{"compound": "rutile TiO2 with 1 Al for Ti and 1 Ta for Ti in 8 formula units", "system": "lowest arrangement found, (001) film at +2% biaxial strain, space group Cm", "method": "r2SCAN+rVV10", "remark": "not checked against measurements", "normalized projection of the VBM onto O atoms": 0.96, "normalized projection of the CBM onto Ti atoms": 0.85, "normalized projection of the CBM onto O atoms": 0.08, "normalized projection of the CBM onto Ta atoms": 0.06}
{"compound": "rutile-based superlattice of TiO2 and HfO2 layered parallel to the (100) plane", "system": "2 and 1 cation planes in turn, stress-free, space group Pnn2", "method": "r2SCAN+rVV10", "remark": "not checked against measurements; the rutile cell can't hold a distortion that may lower it", "normalized projection of the VBM onto O atoms": 0.99, "normalized projection of the CBM onto Ti atoms": 0.91, "normalized projection of the CBM onto Hf atoms": 0.05, "normalized projection of the CBM onto O atoms": 0.05}
{"compound": "rutile TiO2 with 2 Al for Ti and 1 Mo for Ti in 8 formula units", "system": "lowest arrangement found, stress-free, space group Imm2", "method": "r2SCAN+rVV10", "remark": "not checked against measurements", "normalized projection of the VBM onto O atoms": 0.98, "normalized projection of the CBM onto Mo atoms": 0.59, "normalized projection of the CBM onto O atoms": 0.23, "normalized projection of the CBM onto Ti atoms": 0.17}
{"compound": "rs-MgO (16-f.u. supercell, 2 Mg replaced with Be)", "system": "one quasi-random cell, stress-free, space group Cm", "method": "r2SCAN+rVV10", "remark": "not checked against measurements", "normalized projection of the VBM onto O atoms": 0.97, "normalized projection of the CBM onto O atoms": 0.50, "normalized projection of the CBM onto Mg atoms": 0.39, "normalized projection of the CBM onto Be atoms": 0.11}
{"compound": "Te-doped anatase TiO2 (1 Te replacing Ti per 16 f.u.)", "system": "stress-free, space group C2", "method": "r2SCAN+rVV10", "remark": "not checked against measurements; functionals give different space groups", "normalized projection of the VBM onto O atoms": 0.61, "normalized projection of the VBM onto Te atoms": 0.23, "normalized projection of the VBM onto Ti atoms": 0.16, "normalized projection of the CBM onto Ti atoms": 0.98}
{"compound": "rutile-based superlattice of TiO2 and ZrO2 layered parallel to the (001) plane", "system": "2 and 1 cation planes in turn, stress-free, space group C2/c", "method": "r2SCAN+rVV10", "remark": "not checked against measurements; the rutile cell can't hold a distortion that may lower it; its symmetry isn't settled", "normalized projection of the VBM onto O atoms": 0.99, "normalized projection of the CBM onto Ti atoms": 0.94}
{"compound": "rutile TiO2 with 2 Al for Ti and 1 O vacancy in 8 formula units", "system": "lowest arrangement found, (001) film at 0% biaxial strain, space group Cm", "method": "r2SCAN+rVV10", "remark": "not checked against measurements", "normalized projection of the VBM onto O atoms": 0.98, "normalized projection of the CBM onto Ti atoms": 0.89, "normalized projection of the CBM onto O atoms": 0.09}
{"compound": "perovskite (SrTiO3)_4 containing 1 substitutional Zr at Ti positions", "system": "(001) film at +3% biaxial strain, space group P1", "method": "r2SCAN+rVV10", "remark": "not checked against measurements; for one orientation of the dopants; its symmetry isn't settled", "normalized projection of the VBM onto O atoms": 0.97, "normalized projection of the CBM onto Ti atoms": 0.83, "normalized projection of the CBM onto Zr atoms": 0.08, "normalized projection of the CBM onto O atoms": 0.06}